Simulation summary

| Formula | Symmetry | Case | Theory | Remark | Result |
|---|---|---|---|---|---|
| orthorhombic Ca4Cu3Zn | Pmm2, orthorhombic | neutral C at an interstitial site, 32-atom cell | r2SCAN | - | mean density of states in a window of roughly ±0.4 eV centred on E_F 0.541 states/eV per atom |
| monoclinic LiSc2RuO6 | P21/c, monoclinic | neutral Li-on-Ru antisite, 40-atom cell | PBEsol | not the ground state | calculated energy separation between the highest filled and lowest empty states 0.000 eV |
| orthorhombic Ca2ScPt4Si3 | C222, orthorhombic | neutral O at an interstitial site, 30-atom cell | MS0 | doubtful: the average over energy may be far from the value at the Fermi level itself, and can even change the other way | mean density of states in a window of roughly ±0.4 eV centred on E_F 0.479 states/eV per atom |
| GdFeO3-type bismuth manganese trioxide | - | (001)-oriented surface, 5.4 Å film | HSE06 | doubtful: it includes the strain energy of another functional's geometry | specific surface energy 0.20 J/m^2 |
| tetragonal Zr4NiGe | I422, tetragonal | - | PBEsol+DMFT | - | largest persistent d-electron local moment in the paramagnet 0.070 μ_B; instantaneous d-shell moment (maximum over sites) 1.047 μ_B; quasi-particle mass in units of the bare band mass 1.044 |
| monoclinic Mg2AgInSe4 | Cm, monoclinic | Pb substituting for Ag, 1 in 4 | HSE06 | - | calculated largest energy gap near the Fermi level 0.740 eV; calculated energy separation between the highest filled and lowest empty states 0.000 eV |
| KInSbH | R3m | (11-20) surface, 9.1 Å film | LDA | - | CBM depth below vacuum 3.05 eV |
| rhombohedral CaLa3Pt8 | R3m, rhombohedral | neutral La-on-Pt antisite (site 4 of 4), 48-atom cell, from the pure elements | r²SCAN+D3(BJ)-ATM+SOC | doubtful | energy of formation 2.77 eV |
| monoclinic Hf3CuZn8 | Cm, monoclinic | neutral Zn vacancy defect (site 1 of 4), 36-atom cell, from the pure elements | r²SCAN+D3(BJ)-ATM | - | energy of formation 0.76 eV |
| orthorhombic BaMg5Au2 | Immm, orthorhombic | (100)-oriented surface, 10.8 Å film | r2SCAN | - | calculated VBM–CBM gap 0.00 eV |
| Heusler HfCu2Al | Fm-3m | Au substituting for Cu, 1 in 16 | r2SCAN | - | lattice parameter a 6.190 angstrom; average bond length at the dopant site (8 nearest neighbors) 2.747 angstrom; volumetric strain based on volume per atom 1.481 % |
| monoclinic Y2Pd2Si | C2/m, monoclinic | - | PBEsol | - | mean density of states in a window of roughly ±0.4 eV centred on E_F 0.637 states/eV per atom |